Simulation summary

TaUPbS6 [No. 163]; r2SCAN+rVV10; mean Bader charge (Pb) 1.20 e; mean Bader charge (U) 2.18 e; mean Bader charge (Ta) 2.24 e; mean Bader charge (S) -0.93 e
IrCsHF6 [No. 1]; r2SCAN meta-GGA; mean Bader charge (Cs) 0.96 e; mean Bader charge (Ir) 2.14 e; mean Bader charge (H) 0.75 e; mean Bader charge (F) -0.64 e
CuPS3 [No. 148]; r2SCAN+rVV10; mean Bader charge (Cu) 0.74 e; mean Bader charge (P) 1.32 e; mean Bader charge (S) -0.69 e
ordered Ba0.5Sr0.5S [No. 194]; r2SCAN+rVV10; mean Bader charge (Ba) 1.44 e; mean Bader charge (Sr) 1.53 e; mean Bader charge (S) -1.48 e
ZrMg4N4 [No. 2]; r2SCAN meta-GGA; mean Bader charge (Mg) 1.69 e; mean Bader charge (Zr) 2.17 e; mean Bader charge (N) -2.23 e
Fe7Mn [No. 229]; r2SCAN meta-GGA; mean Bader charge (Mn) 0.24 e; mean Bader charge (Fe) -0.03 e
Cr2MnAg2Se6 [No. 12]; r2SCAN meta-GGA; mean Bader charge (Ag) 0.44 e; mean Bader charge (Mn) 1.19 e; mean Bader charge (Cr) 1.26 e; mean Bader charge (Se) -0.76 e
InHg2AgSe4 [No. 121]; r2SCAN+rVV10; mean Bader charge (Ag) 0.33 e; mean Bader charge (Hg) 0.43 e; mean Bader charge (In) 1.14 e; mean Bader charge (Se) -0.58 e
WCr4Pt [F-43m]; r2SCAN meta-GGA; mean Bader charge (W) 0.16 e; mean Bader charge (Cr) 0.28 e; mean Bader charge (Pt) -1.28 e
AlPtFe [No. 63]; r2SCAN meta-GGA; mean Bader charge (Fe) 0.16 e; mean Bader charge (Pt) -2.12 e; mean Bader charge (Al) 1.96 e
Ni3CuO6 [No. 65]; r2SCAN+U; mean Bader charge (Cu) 1.27 e; mean Bader charge (Ni) 1.41 e; mean Bader charge (O) -0.92 e
NbAuK2Se4 [No. 70]; r2SCAN+rVV10; mean Bader charge (K) 0.83 e; mean Bader charge (Au) -0.13 e; mean Bader charge (Nb) 1.63 e; mean Bader charge (Se) -0.79 e
RhMn5 [No. 65]; r2SCAN meta-GGA; mean Bader charge (Mn) 0.24 e; mean Bader charge (Rh) -1.21 e
TaCaBO5 [No. 15]; r2SCAN meta-GGA; mean Bader charge (Ca) 1.62 e; mean Bader charge (Ta) 3.05 e; mean Bader charge (B) 2.43 e; mean Bader charge (O) -1.42 e
Hf3Si2 [No. 127]; r2SCAN meta-GGA; mean Bader charge (Hf) 1.13 e; mean Bader charge (Si) -1.70 e
Na2Mn3Cl8 [R-3m]; r2SCAN+U; mean Bader charge (Na) 0.89 e; mean Bader charge (Mn) 1.46 e; mean Bader charge (Cl) -0.77 e
ULi2Cs3Cl9 [No. 164]; r2SCAN+U; mean Bader charge (Cs) 0.88 e; mean Bader charge (Li) 0.91 e; mean Bader charge (U) 2.41 e; mean Bader charge (Cl) -0.76 e
Co8YLaB2 [No. 191]; r2SCAN meta-GGA; mean Bader charge (La) 1.34 e; mean Bader charge (Y) 1.67 e; mean Bader charge (Co) -0.25 e; mean Bader charge (B) -0.52 e
Ga3Pt4YSr2 [No. 115]; r2SCAN meta-GGA; mean Bader charge (Sr) 1.42 e; mean Bader charge (Y) 1.64 e; mean Bader charge (Pt) -1.34 e; mean Bader charge (Ga) 0.29 e
RhCoBaO6 [No. 1]; r2SCAN+U; mean Bader charge (Ba) 1.70 e; mean Bader charge (Co) 1.69 e; mean Bader charge (Rh) 1.94 e; mean Bader charge (O) -0.89 e
Zr3Sc2YN6 [No. 12]; r2SCAN meta-GGA; mean Bader charge (Y) 1.83 e; mean Bader charge (Sc) 1.79 e; mean Bader charge (Zr) 2.09 e; mean Bader charge (N) -1.95 e
NiMg2Br6 [No. 12]; r2SCAN+U+rVV10; mean Bader charge (Mg) 1.71 e; mean Bader charge (Ni) 1.02 e; mean Bader charge (Br) -0.74 e
Sn2In2CsBr7 [No. 44]; r2SCAN+rVV10; mean Bader charge (Cs) 0.88 e; mean Bader charge (In) 0.73 e; mean Bader charge (Sn) 1.13 e; mean Bader charge (Br) -0.66 e
ZnPd5Sr4P6 [No. 71]; r2SCAN meta-GGA; mean Bader charge (Sr) 1.41 e; mean Bader charge (Pd) -0.38 e; mean Bader charge (Zn) 0.51 e; mean Bader charge (P) -0.71 e
RhBa3LiO6 [No. 15]; r2SCAN meta-GGA; mean Bader charge (Li) 0.91 e; mean Bader charge (Ba) 1.55 e; mean Bader charge (Rh) 1.74 e; mean Bader charge (O) -1.21 e
Au7Pd4 [No. 2]; r2SCAN meta-GGA; mean Bader charge (Pd) 0.08 e; mean Bader charge (Au) -0.05 e
CoScSb [No. 189]; r2SCAN meta-GGA; mean Bader charge (Sc) 1.51 e; mean Bader charge (Co) -0.31 e; mean Bader charge (Sb) -1.19 e
Y2C2Te [C2/c]; r2SCAN meta-GGA; mean Bader charge (Y) 1.84 e; mean Bader charge (C) -1.15 e; mean Bader charge (Te) -1.37 e
CuIr3Y4 [No. 123]; r2SCAN meta-GGA; mean Bader charge (Y) 1.66 e; mean Bader charge (Ir) -1.90 e; mean Bader charge (Cu) -0.94 e
ScY4Se7 [No. 8]; r2SCAN+rVV10; mean Bader charge (Y) 1.92 e; mean Bader charge (Sc) 1.74 e; mean Bader charge (Se) -1.35 e
Rh7Ni2 [No. 162]; r2SCAN meta-GGA; mean Bader charge (Ni) 0.25 e; mean Bader charge (Rh) -0.07 e
Sc4MgYSe8 [No. 160]; r2SCAN+rVV10; mean Bader charge (Y) 1.94 e; mean Bader charge (Mg) 1.65 e; mean Bader charge (Sc) 1.78 e; mean Bader charge (Se) -1.34 e